Compound & Symmetry & System & Theory & Remark & Result \\
\hline
CsKMnCl$_4$Br$_2$ & #119 & - & TM & - & maximum atom-resolved spin moment 2.885 Bohr magnetons \\
cubic CaSiO3 perovskite & Pm-3m & Re substituting for Ca, 1 in 7 & r2SCAN & doubtful: two programs disagree under PBEsol & maximum atom-resolved spin moment 4.385 Bohr magnetons \\
HfCrRuAl & #216 & - & AM05 & - & maximum atom-resolved spin moment 2.671 Bohr magnetons \\
spinel Mg$_2$VO$_4$ & - & - & HSE06 & - & maximum atom-resolved spin moment 0.811 Bohr magnetons \\
SrAlSiN$_3$ & #4 & neutral silicon-on-aluminum antisite defect (Si$_\text{Al}$), 48-atom cell & DD-r²SCANH & doubtful & maximum atom-resolved spin moment 0.024 Bohr magnetons \\
Ba$_2$CuSi$_2$O$_7$ & #113 & - & PBEsol+SOC & - & maximum atom-resolved spin moment 0.606 Bohr magnetons; largest single-atom μ$_{orb}$ (magnitude) 0.060 Bohr magnetons \\
TiClI$_2$ & #63 & neutral iodine vacancy (V$_\text{I}$), 32-atom cell & r²SCAN+D3(BJ) & - & maximum atom-resolved spin moment 1.059 Bohr magnetons \\
Mn$_2$Cl$_2$BrI & #8 & - & r2SCAN & - & maximum atom-resolved spin moment 4.524 Bohr magnetons \\
LaOH & #216 & neutral interstitial lithium (Li$_\text{i}$), 24-atom cell & AM05 & - & maximum atom-resolved spin moment 0.061 Bohr magnetons \\
Co$_2$NiB & #82 & (110) face, 11.8 Å film & PBEsol & - & maximum atom-resolved spin moment 1.463 Bohr magnetons \\
Cs2MoOF5 & I4mm & (100) surface, 6.4 Å film & PBEsol & - & maximum atom-resolved spin moment 0.505 Bohr magnetons \\
FrAt & Pm-3m & neutral At vacancy, 32-atom cell & RS-DDH & - & maximum atom-resolved spin moment 0.005 Bohr magnetons \\
MoO$_2$ & - & film, in (111) orientation,, about 8 Å thick & WC & - & maximum atom-resolved spin moment 1.429 Bohr magnetons \\
RbCrF$_6$ & #148 & - & BLYP & - & maximum atom-resolved spin moment 0.918 Bohr magnetons \\
VOF$_3$ & - & neutral oxygen vacancy (Vac$_\text{O}$) in a sheet, 40-atom cell & LDA & doubtful: differences from other cells or methods may come from unequal k-meshes, smearings or other settings & maximum atom-resolved spin moment 1.805 Bohr magnetons \\
VAlO3 & P21/m & (110) surface, 10.4 Å film & PBEsol & not the ground state & maximum atom-resolved spin moment 1.698 Bohr magnetons \\
PrNiO$_2$ & #123 & - & HSE06 & doubtful & maximum atom-resolved spin moment 1.913 Bohr magnetons \\
BaLu$_2$O$_4$ & #141 & substitutional phosphorus impurity at the oxygen site (P$_\text{O}$), 1 in 16 & r2SCAN & doubtful: two programs disagree under PBEsol & maximum atom-resolved spin moment 0.579 Bohr magnetons \\
Pb$_2$MoO$_5$ & #12 & substitutional hydrogen impurity at the oxygen site (H$_\text{O}$) (site 3 of 4), 1 in 20 & r²SCAN+rVV10 & doubtful: differences from other cells or methods may come from unequal k-meshes, smearings or other settings & maximum atom-resolved spin moment 0.397 Bohr magnetons \\
MnGa2O4 & C2/m & (010) surface, 7.5 Å film & PBEsol & not the ground state & maximum atom-resolved spin moment 4.220 Bohr magnetons \\
UNCl & P4/nmm & - & HSEsol & - & maximum atom-resolved spin moment 1.572 Bohr magnetons \\
Na$_3$PuO$_4$ & #69 & - & PBEsol & - & maximum atom-resolved spin moment 2.618 Bohr magnetons \\
Gd$_2$Te$_3$ & #62 & (001) face, 11.6 Å film & LDA+U & - & maximum atom-resolved spin moment 6.922 Bohr magnetons \\
Cs$_2$TlMnCl$_6$ & #225 & - & HSE12s & - & maximum atom-resolved spin moment 4.398 Bohr magnetons \\
Cd8Zn8SeO15 & R3m & - & r2SCAN & - & maximum atom-resolved spin moment 0.004 Bohr magnetons \\
Ba$_2$UMnS$_6$ & #225 & - & PBEsol+SOC & - & maximum atom-resolved spin moment 3.720 Bohr magnetons; largest single-atom μ$_{orb}$ (magnitude) 0.526 Bohr magnetons \\
MgFeF$_4$ & #15 & (001) face, 3.6 Å film & r2SCAN & - & maximum atom-resolved spin moment 3.523 Bohr magnetons \\
HoB$_{12}$ & #225 & (001) face, 3.7 Å film & HSE06 & - & maximum atom-resolved spin moment 4.007 Bohr magnetons \\
LiMnF$_4$ & #14 & - & HISS & - & maximum atom-resolved spin moment 3.465 Bohr magnetons \\
AgAlO2 & P63/mmc & Cr substituting for Ag, 1 in 8 & r2SCAN & doubtful & maximum atom-resolved spin moment 3.476 Bohr magnetons \\
La$_3$TiAlS$_7$ & #173 & - & OFR2 & - & maximum atom-resolved spin moment 1.249 Bohr magnetons \\
MnBeSe$_2$ & #115 & - & PBEsol+SOC & - & maximum atom-resolved spin moment 4.269 Bohr magnetons; largest single-atom μ$_{orb}$ (magnitude) 0.008 Bohr magnetons \\